## monoclinic Au1 In3 Sn1 (C2/m, #12), 197Au Mössbauer spectrum
r2SCAN results
quadrupole splitting (Au): 0.38 mm/s
field gradient Vzz (Au): 3.58 ×10²¹ V/m²
field gradient's asymmetry (Au): 0.20

## monoclinic K3 Np1 Sc2 Se6 (C2/m, #12)
r²SCAN+rVV10 results
mean Bader basin volume (K): 21.1 Å³
mean Bader basin volume (Sc): 11.1 Å³
mean Bader basin volume (Np): 21.8 Å³
mean Bader basin volume (Se): 36.6 Å³

## hexagonal Mn3 O8 Ti1 (P63mc, #186)
r²SCAN + spin-orbit coupling results
orbital moments (spins along c, Mn): -0.014 μB
orbital moments (spins along a, Mn): -0.012 μB

## I-43d Sc4C3(100) on P43212 ZnP2(001)
r²SCAN+rVV10 results
interface dipole: -0.91 eV

## SrIrIn4 (Pmma)
r²SCAN + spin-orbit coupling results
remark: The undoped crystal's own electrons and holes change the coefficient by 10 μV/K or more up to 10²¹ per cm³ at 300 K, up to 10²¹ at 600 K and up to 10²¹ at 900 K, and the second set's often at heavier doping and lower temperature too. Those values hang on the overlap, and on giving electrons and holes the same relaxation time
undoped Seebeck coefficient (a, 300 K): 7 μV/K
undoped Seebeck coefficient (a, 600 K): 19 μV/K
undoped Seebeck coefficient (a, 900 K): 26 μV/K
undoped Seebeck coefficient (b, 300 K): 0 μV/K
undoped Seebeck coefficient (b, 600 K): 1 μV/K
undoped Seebeck coefficient (b, 900 K): 3 μV/K

## TaN/Ge(001) interface
r2SCAN results
interface energy: 0.88 J/m²

## orthorhombic Ba1 Ga4 Ir1 (Pmma, #51), 193Ir Mössbauer spectrum
r2SCAN results
quadrupole splitting (Ir): 0.79 mm/s
field gradient Vzz (Ir): 5.03 ×10²¹ V/m²
field gradient's asymmetry (Ir): 0.34

## Ti0.9Nd0.1O1.95 on an InGaAs2 substrate
r2SCAN results
remark: a learned potential made the glass; this method failed its lab check
insulator density: 3.728 g/cm³
insulator's optical permittivity: 4.543